Simulation summary

Formula	Symmetry	Theory	Result
K3CrO4	Fmm2	r2SCAN+U and HSE06	elastic constant C44 12.8 GPa; elastic constant C55 14.2 GPa; elastic constant C66 33.5 GPa
Hf3GeO8	P-43m	DFT (r2SCAN)	elastic constant C11 414 GPa; elastic constant C12 166 GPa; elastic constant C44 85.8 GPa
monoclinic BaSnS2	Pm	r2SCAN+rVV10 and r2SCAN	elastic constant C46 1.0 GPa
orthorhombic BaCaSn2O6	Pmn21	DFT (r2SCAN)	elastic constant C44 76.4 GPa; elastic constant C55 86.7 GPa; elastic constant C66 89.8 GPa